Calculated properties

delafossite RhAgO2 (space group R-3m), Ag vacancy, under the most favorable growth conditions for the defect by r²SCAN with HSE06 band edges (remark: further charges may be stable) → E_form (E_F at midgap) 0.80 eV